Calculated properties

| formula | symmetry | method | heat of formation [eV per atom] | measured |
|---|---|---|---|---|
| tetragonal Fe$_2$P | I4/mcm | DFT-r2SCAN | -0.09 | Fe2P (P-62m): formation enthalpy = -39 kcal/mol, or -0.564 eV/atom (298 K) |